Calculated properties

amorphous HfO2 with a surface OH concentration of 6.7 per nm², reaction O-H* + Zr(NMe2)4 → O-Zr(NMe2)3* + HNMe2 (first ligand exchange), cell cross-section 1.19 nm² parallel to the surface
functional: HSE06-D3(BJ)//r²SCAN+rVV10
remark: not checked against measurements; one patch of a glass that a learned potential made
adsorption energy before reaction (negative if bound): -2.20 eV
reaction energy (from the separated reactants to the separated products): -2.10 eV
reaction energy (from the separated reactants to the separated products, at the best site found): -2.54 eV
reaction energy (from the separated reactants to the adsorbed products, before desorption): -2.84 eV
desorption energy of the gaseous product: 0.74 eV

amorphous indium gallium zinc oxide with an atomic ratio of In:Ga:Zn = 2:3:1, O atom (bonded to 2 In and 1 Ga; 2.69 Å from the defect) at an O vacancy holding one H (charge +1; as H on metal; the missing O was bonded to 2 In and 2 Ga; nearest metals Ga at 1.9 Å, Ga at 2.4 Å, In at 2.4 Å, In at 2.8 Å and In at 3.4 Å)
functional: r2SCAN meta-GGA
remark: not checked against measurements; a learned potential made the glass; without the cell's charged background, about 0.2 eV higher per unit of positive charge; with the core hole its sign may differ
initial-state O 1s binding-energy shift (relative to its element's mean in the defect-free film): 0.10 eV
initial-state O 1s binding-energy shift (relative to the same atom without the defect): 0.03 eV

TiSi2(111) surface reaction SiH3Cl* → SiH3* + Cl* (C54 structure, Si-terminated slab, 5.9 at./nm² of preadsorbed I), 1.36 nm² of surface per periodic cell
functional: harmonic transition-state theory on rev-vdW-DF2
remark: this method missed its lab check on clean surfaces' barriers; the surface itself rearranges; the layer has a lower arrangement that the search missed; the path may rise further; only an estimate, as no saddle converged
log10 of the backward rate constant in s⁻¹ (300 °C, per site at unit coverages): 4.9

gaseous Re(OH)2, name: dihydroxorhenium
functional: binary-encounter-Bethe (BEB) theory on G0W0 levels//ωB97X-D3(BJ)
remark: not checked against measurements; a ground state's spin is unsure
peak total electron-impact ionization cross section: 10.5 Å²
electron energy at the peak of the ionization cross section: 76 eV

a-GaZnO (Ga:Zn = 2:1), O atom (bonded to 3 Ga; to 2 Ga without the defect; 3.33 Å from the defect) at interstitial H (charge -1; as a hydroxyl; nearest metals Ga at 2.5 Å, Ga at 2.7 Å, Ga at 3.1 Å, Ga at 3.3 Å and Ga at 3.3 Å)
functional: r2SCAN meta-GGA
remark: not checked against measurements; a learned potential made the glass; metals trap two of the electrons; includes a lasting rearrangement of the glass; without the cell's charged background, about 0.2 eV higher per unit of positive charge; with the core hole its sign may differ
initial-state O 1s binding-energy shift (relative to its element's mean in the defect-free film): 0.15 eV
initial-state O 1s binding-energy shift (relative to the same atom without the defect): 0.61 eV

a Si dangling bond (backed by three Si) near the interface of HfO2 on Si(001), 0.6 Å into the Si from interface 1, the upper (001) face of Si against HfO2, total charge 0, reaction: Si• + HF → Si-F + H
functional: RPBE
remark: one path at one site in one model; an end point may not be fully relaxed; not checked against measurements
reaction energy from separated reactants to separated products: 0.95 eV

beta-Ga2O3, substitutional Cl impurity at the O site paired with a substitutional Fe impurity at the Ga site, lowest formation energy configuration for each q
functional: HSE06 hybrid DFT
remark: the supercell may bias an open shell's anisotropy; not checked against measurements
slope of the formation energy with tensile biaxial strain in the (001) plane (charge +1, Fermi level at the valence band top): -130 meV/%
slope of the formation energy with tensile strain under uniaxial stress along [100] (charge +1, Fermi level at the valence band top): -16 meV/%

HfSiO4 (I41/amd), Al on Si's site next to F on O's site, charge 0, atom: F with 1 Al at 1.76 Å and 2 Hf at 2.18 to 2.43 Å, part of the defect
functional: r2SCAN meta-GGA
Bader charge of F (ground state): -0.84 e

cleavage of the Ta–O bond by H2O2 (O–O bond retained) in water for the TaO(OH)2-OTaO(OH)2 cluster model of Ta2O5, plus 3 explicit H2O, etchant conc. 1 M, route beginning with attachment of the incoming group to the metal
functional: ωB97M-V/SMD//B3LYP-D4
remark: this method missed its lab check; the change with temperature is unreliable; the metal has fewer neighbors than in many solids, so may react far more easily than its film; the metal may hold too few waters; ωB97M-V's barriers on metals are below measured ones; forms with a further bridge, which can be much lower, were left out
Gibbs energy barrier at 80 °C (largest rise from the reactants or any minimum reached first, even off the path): 76.5 kJ/mol
log10 of the Eyring rate per bond in s⁻¹ (80 °C, 1 mol/L of etchant): 1.6

wurtzite GaN (P6_3mc), substitutional Ca impurity at the Ga site paired with a substitutional Ge impurity at the Ga site, charge +1, spin 1/2, about C1 symmetry, nucleus: Ga with 4 N at 1.93 to 1.95 Å, 3.37 Å from the atom with the most spin
functional: HSE06 hybrid DFT
quadrupole coupling eQVzz/h of ⁶⁹Ga: -3.97 MHz
field-gradient asymmetry η: 0.37
net spin on the atom (in its Voronoi cell): -0.002 electrons
net s spin on the atom (in its PAW sphere): -0.001 electrons
net p spin on the atom (in its PAW sphere): -0.001 electrons

In_i near the a-Al2O3/a-InGaZn4O7 interface, 0.7 Å into the amorphous InGaZn4O7 from interface 2, bonded to 5 O at charge +3, bonded to 5 O at charge +1, Fermi level at the VBM of amorphous InGaZn4O7, against tetragonal In
functional: HSE06 hybrid DFT
remark: one site in one model; includes a wider rearrangement of the stack; the defect moves or rebonds away from this site; not converged with the cell's size; a hybrid's energy for a metal is a doubtful reference; not checked against measurements
formation energy (charge +3): -6.79 eV

rock salt GaN with Zn on 25% of the cation sites and W on 8.33% of the cation sites, stress-free, one quasi-random Ga32Zn12W4N48 cell
functional: r²SCAN+rVV10
volume per cation site: 19.41 Å³

antipolar orthorhombic (Pbca) HfO2 with Al on 12.5% of the cation sites, Si on 6.25% of the cation sites and compensating vacancies on 3.12% of the O sites, stress-free, one quasi-random Hf26Al4Si2O62 cell
functional: DFT-LDA
remark: not checked against measurements
calculated band gap (counting any defect levels): 3.82 eV

pristine Mo(110) slab, band of the symmetric C-H stretch of CH3 bonded to Si (one mode per cell) at the reacting site after the step SiHMe3 → SiMe3* + H*, cell covering 1.1 square nanometres
functional: r²SCAN+rVV10
remark: such values missed their lab check in r2SCAN+rVV10; the product may have lower forms
harmonic wavenumber: 2993 cm-1
anharmonic wavenumber (Morse estimate): 2865 cm-1
harmonic wavenumber with D in place of H: 2150 cm-1

vacant O site in a stack of (010)-oriented monoclinic HfO2 between TiN(001) contacts with 7.5×10¹⁴ more O atoms per cm², 4-fold Hf-coordinated site in m-HfO2, 9.6 Å from the electrode's outermost plane at interface 1, 9.4×10¹³ cm⁻²
functional: HSE06 hybrid DFT
remark: one site in one model; another charge is nearly as low
charge state at the electrode's Fermi level: 1 e
number of Bader electrons that the electrode gains from the defect: 0.39
shortest distance across the vacancy, Hf-Hf: 3.56 Å

amorphous Y2O3, one Ar atom, at one cell's lowest site, centred 2.04 Å from the nearest atom of the undisturbed glass, closest contact Ar to O 2.91 Å
functional: rev-vdW-DF2 on r²SCAN+rVV10 geometries
remark: not checked against measurements; a learned potential made the glass; bonds of the glass change
solution energy (from the free gas, negative if bound): 0.50 eV

non-polar orthorhombic (Pbcn) HfO2 with Y on 6.25% of the cation sites and H on 3.12% of the anion sites, stress-free, one quasi-random Hf30Y2O62H2 cell
functional: r2SCAN meta-GGA
remark: not checked against measurements
shortest edge of the pseudocubic cell: 4.938 Å
middle edge of the pseudocubic cell: 5.225 Å
longest edge of the pseudocubic cell: 5.720 Å

Ir(acac)(CO)2* → Ir(CO)2* + acac* on Ir(211) with 6.6 CH3 nm⁻² preadsorbed, 1.82 nm² cell, acac: acetylacetonate
functional: r²SCAN+rVV10//rev-vdW-DF2
remark: the same calculation in rev-vdW-DF2 missed its lab check on clean surfaces' barriers
activation barrier from the adsorbed reactant: 0.32 eV
energy of the transition state relative to the gas-phase reactant: -1.87 eV
energy of the transition state less that on the clean surface, both relative to the gas: 3.12 eV

HF2⁻ attack on a SiF3-Ge(GeH3)3 cluster representing SiGe with Si–Ge bond rupture in aqueous medium, 3 extra explicit H2O, [etchant] = 1 M, associative pathway
functional: PBE0-D3(BJ)/SMD//B3LYP-D4
remark: this method missed its lab check; in ωB97M-V/SMD it lies below a neighboring minimum, so is no barrier from that side
Gibbs energy of the fourth transition state relative to the separated reactants (H transfer, 25 °C): -13.6 kJ/mol

InGaZnO4 (P2/m), Al on Ga's site next to interstitial F, with its cations ordered, net spin 1 μB at charge 0 and 0 μB at charge -1
functional: r2SCAN meta-GGA
remark: this method missed its lab check
transition level above valence band (0/-1): 0.25 eV
transition level below conduction band (0/-1): 1.54 eV

CMo2 (Pbcn), Au diffusing by the vacancy mechanism, substituting for Mo, with an Mo vacancy partner, cell setting a < c < b
functional: optB86b-vdW on r²SCAN geometries
remark: not checked against measurements
solute-vacancy binding energy (positive if they attract): 0.56 eV

Cu_Al at the Al3Sc(111)//Ti(0001) CSL interface, replacing one Al atom 3.6 Å from the interface, one solute per 0.87 nm², 1:4 commensurate surface cells, twist angle 0°, in-plane strains of -1.6% and -1.6% in Ti
functional: r2SCAN meta-GGA
remark: not checked against measurements; an idealized interface, with no sites tried inside the Ti
segregation energy from a substitutional site in bulk Al3Sc (negative if bound): 0.25 eV

reaction Co(iPr-amd)2(g) + 4 SiH3Cl(g) → CoSi2(s) + 2 CH3CH(CH3)NCCH2(g) + 2 SiCl2(g) + 2 CH3CN(g) + C2H4(g) + 9 H2(g), iPr-amd: N,N'-diisopropylacetamidinate
functional: ωB97M(2) with measured sublimation enthalpies and rev-vdW-DF2's formation energy of the solid
remark: the same calculation in ωB97M-V missed its lab check
reaction enthalpy at 298 K: 7.31 eV

In2O3 in the amorphous phase, O atom (bonded to 4 In; 3.10 Å from the defect) at interstitial H (charge +1; as a hydroxyl; nearest metals In at 2.6 Å, In at 2.6 Å, In at 2.6 Å, In at 2.7 Å and In at 2.8 Å)
functional: r2SCAN meta-GGA
remark: not checked against measurements; a learned potential made the glass; without the cell's charged background, about 0.2 eV higher per unit of positive charge; with the core hole its sign may differ
initial-state O 1s binding-energy shift (relative to its element's mean in the defect-free film): 0.27 eV
initial-state O 1s binding-energy shift (relative to the same atom without the defect): 0.29 eV